[r2SCAN+rVV10] CaKI₃ (R3̄, #148): change of the mean refractive index with pressure = 37.19 10⁻³ per GPa, largest stress-optic coefficient = 17.83 per TPa, largest acousto-optic figure of merit for longitudinal sound = 53.5 10⁻¹⁵ s³/kg, largest Brillouin figure n⁷p²/ρv = 309.9 10⁻⁹ m² s/kg
[derived from HSE06 and from r2SCAN's bands fitted to HSE06's (with spin-orbit coupling)] PdCuRbTe₅ (P2₁/m, #11), temperature: 300, bands: hse06, carriers: electrons, doping: 19: calculated band gap with spin-orbit coupling = 1.28 eV
[r2SCAN+rVV10] KAs₂O₃I (R3m, #160) (remark: with a line 81% as strong at 190 cm⁻¹): strongest Raman line between 120 and 400 cm⁻¹ = 309 cm⁻¹
[a learned potential, harmonic, on a structure that the potential relaxed and DFT didn't] MoO₃·H₂O (Cmc2₁, #36): lowest optical phonon at Γ (negative if imaginary) by a learned potential = -45 cm⁻¹, highest phonon at Γ without the LO shift by a learned potential = 3624 cm⁻¹, lowest phonon among the waves that double the cell (negative if imaginary) by a learned potential = -44 cm⁻¹, most imaginary phonon (negative, or 0 if there is none) by a learned potential = -45 cm⁻¹, top of the phonon spectrum by a learned potential = 3674 cm⁻¹